First-principles data

[SevenNet-l3i5 (machine-learned potential)] rhombohedral ordered Mg0.5Zn0.5O [R-3m, rhombohedral]: energy relative to the C2/m order = 2.275 meV/atom
[r²SCAN+rVV10] triclinic potassium sodium gallium oxide KNaGa2O4 [P-1, triclinic] (remark: doubtful: it includes the strain energy of another functional's geometry): energy relative to the C2/m order = 2.651 meV/atom
[rev-vdW-DF2] monoclinic Pb3Se2Te [C2/c, monoclinic] (remark: doubtful: it includes the strain energy of another functional's geometry): energy relative to the C2/m order = 3.889 meV/atom
[DFT-PBEsol] monoclinic ordered PbS0.5Te0.5 [C2/m, monoclinic], R-3m order: energy relative to the C2/m order = -18.88 meV/atom